formula, space group, case, method, remark, result
In7GaAs5Sb3, "R3m, #160", -, DFT-r2SCAN, -, formation energy -0.32 eV per atom
CsTlCd2Sb2, P-3m1, -, DFT-r2SCAN, doubtful: it relaxed to a cell whose proportions differ from the given one's by over 8%, lowest ω_opt(Γ) (< 0 if imaginary) 37.49 cm-1
Sc2PSb, "P6_3/mmc, #194", -, HISS+SOC, -, V/N 21.9 Å3/atom
Ta3Nb2C5, "Immm, #71", -, r2SCAN-L, doubtful: it includes the strain energy of another functional's geometry, formation energy -0.68 eV per atom
stannite Cu2CdGeTe4, -, "+2.4% biaxial strain in the (001) plane, other dimensions held", DFT-r2SCAN, -, mean nearest-neighbour (NN) spacing 2.658 Å; shortest bond length from Cu to its first coordination sphere 2.616 Å; longest Cu bond length in the first coordination shell 2.616 Å
Ir3Pt2Ag, "Cm, #8", -, DFT (LDA), doubtful: it includes the strain energy of another functional's geometry, formation energy 0.16 eV per atom
Ba4AgP, "P2/m, #10", -, DFT-PBEsol, -, "near-Fermi-level density of states (DOS, window half-width ≈ 0.2 eV) 1.000 states/eV per atom"
Fe5Tl, "P4/mmm, #123", -, BLYP, doubtful: it includes the strain energy of another functional's geometry, formation energy 0.37 eV per atom